According to PET-OMAD-S (machine-learned potential), Ga at the Zn position (GaZn) in Ca2Cu4ZnGe3 [P-4m2] (1 in 4) has a substitution energy of -0.3 eV.

According to DFT-r2SCAN, β-CuCNS [R3m] has a hole mass (harmonic mean over directions) of 0.701 m_e.

At the DFT-r2SCAN level, P at the O position (PO) in BaIn2O4 [I4_1/amd] (1 in 16) shows a lattice constant a of 6.851 Å, a lattice constant c of 9.805 Å, a mean distance from the doped site to its 4 nearest neighbours of 2.693 Å and a change in volume per atom of 1.875 %.

According to DFT-r2SCAN, a neutral Cu interstitial (Cu_i) in Rb2CuF5 [P4/mmm] (32-atom cell, from the pure elements) has a defect formation energy of -2.3 eV.